Calculated properties

Task: estimate the r2SCAN+rVV10 result for SrO (100) deposited on Li3As (0001).
Answer: W_sep 1.15 J/m2, d_min (film–substrate) 1.82 Å and interface dipole (ID) -0.930 eV

Q: What does r2SCAN+rVV10 give for SrTl (110) deposited on BaMg2As2 (0001) (remark: this method failed a lab check: work of separation)?
A: The W_sep is 0.952 J/m2.